Calculated properties

r²SCAN+rVV10 run on CrNbS5(1 0 1) in P21/m, monoclinic, S-terminated, with S, S and S beneath finished: E_vac − EF = 5.51 eV
r2SCAN meta-GGA run on Mo2C in P-31m, trigonal, single copper impurity atom (remark: it replaces Mo; with a chemical potential of -0.02 eV for the replaced atom) finished: solution energy referenced to the solute's elemental chemical potential = 1.35 eV
r2SCAN meta-GGA run on ZrSiO4 in I41/amd, tetragonal, P replacing Si (remark: some electrons of P_Si(-3) may be the host's own) finished: metastable transition level ε(2-/3-) measured from the VBM = 4.68 eV
r²SCAN+rVV10 run on Ga3AlSb4(2 1 0) in P-43m, cubic, terminated by Al (out of GaAl), with a half layer of Sb, a half layer of Ga and 2 Sb beneath, from the bulk band edges finished: ionisation energy = 4.59 eV